With r2SCAN+D4, we obtain for C₁₂H₁₃BNF (#1) an enthalpy of formation of 0.0 eV atom⁻¹.
Calculations on Sc₆Sb₂SeBr₆ (#162) with DFT-r2SCAN yield an enthalpy of formation of -1.6 eV atom⁻¹.
With r2SCAN+rVV10, we obtain for CuBe2AlTe4 (I-4) an enthalpy of formation of -0.4 eV atom⁻¹.
Calculations on InTaO₃ (#227) with DFT-r2SCAN yield an enthalpy of formation of -2.4 eV atom⁻¹.